DFT results

Bi2SiO5 (#36) by PBEsol → εs 31.0; vs expt.: static permittivity = 30 (orthorhombic)
Cs2LiTlCl6 (#225), ε_biax = +1.5% in the (001) plane, all other strains zero by r2SCAN → εs 23.4
SrZrSi2O7 (#5), (001) plane strained biaxially by +2% by PBEsol → εs 14.2
Ba4AsTe2I (#139), fixed Ba4SbTe2I cell by PBEsol (remark: doubtful) → εs 20.1
ordered Ga0.5Al0.5P (#12), P = 0.5 GPa by PBEsol (remark: doubtful) → εs 13.1
RbSrCaO6I (#146), P = 2.5 GPa by PBEsol → εs 9.1
NaAgF6 (#148) by PBEsol → εs 4.5
K2Ba2BiSb (#115) by PBEsol (remark: doubtful) → εs 10.0
IrBiS (#29) by PBEsol (remark: doubtful) → εs 29.9
K6B2As3P (#1) by PBEsol → εs 9.7
Na6OTe2 (#164) by r2SCAN → εs 11.3
AgHg2BS4 (#31) by PBEsol (remark: doubtful) → εs 17.6
Cu2InGaTe4 (I-4) by PBEsol (remark: doubtful) → εs 16.2
Li2TiN2 (#164) by PBEsol → εs 102.3
Zn4As2IBr (#82) by r2SCAN → εs 15.7
BaSiF6 (#225), (001) plane strained biaxially by +4.5% by r2SCAN+D3(BJ) → εs 6.2
Ba2ZnWO6 (#139), fixed Sr2ZnWO6 cell by PBEsol → εs 24.2; vs expt.: unstrained Ba(Zn0.5W0.5)O3 (alloy, Fm-3m): static permittivity = 29.1 (ceramic, at 6.8 GHz)
AgPbTeF (#129), P = 6 GPa by r2SCAN → εs 39.7
Rb2NaTiOF5 (#107) by r2SCAN+D3(BJ) → εs 6.5
Ba3As2P4N8O6 (#2) by PBEsol → εs 12.7
KGeP (P63mc) by PBEsol (remark: doubtful) → εs 12.0
ordered Cs2S0.5Se0.5 (#166) by PBEsol → εs 7.0
LiMgSeI (#160) by PBEsol → εs 6.1
Mg2CdZn2O5 (#160) by PBEsol (remark: doubtful) → εs 9.2
Rb2LiAlF6 (#225) by N12 → εs 12.6
InSbS4 (#82) by PBEsol → εs 11.0
LiBaSH (P4/nmm) by PBEsol (remark: doubtful: two programs disagree under PBEsol) → εs 35.7
Mg4ZnO5 (R-3m) by PBEsol → εs 12.2
SrPbCdO2ICl (#8), fixed CaPbCdO2ICl cell by PBEsol → εs 15.4
LuZnPO (#166), uniaxially strained by -2.4% along [1-100] by PBEsol (remark: doubtful) → εs 18.6
KNaPb2Br6 (#146) by PBEsol → εs 15.9
Mg2SiO4 (#227), (110) plane strained biaxially by +3% by r2SCAN+D4 → εs 8.4; vs expt.: unstrained Mg2SiO4 (forsterite, Pnma): static permittivity = 6.22 (298 K, at 1 MHz)